Calculated properties

MS0 run on FeSc [#221] (remark: doubtful) finished: average volume per atom = 15.4 Å3/atom
DFT-r2SCAN run on Sc2GaAlN4 [I-4], +2.4% biaxial strain in the (001) plane finished: lattice parameter a = 4.812 Å, length of lattice vector c = 8.786 Å, density = 3.962 g/cm3, average nearest-neighbour interatomic distance = 1.970 Å, smallest first-neighbour distance of gallium = 1.982 Å, maximum distance from Ga to its first-shell neighbors = 1.982 Å
DFT (LDA) run on CuIrRu [#129] finished: average volume per atom = 12.7 Å3/atom
PBEsol+D3(BJ) run on SnZnBa2 [#225] (remark: without LO-TO splitting) finished: maximum zone-center phonon frequency (no LO-TO splitting) = 117 1/cm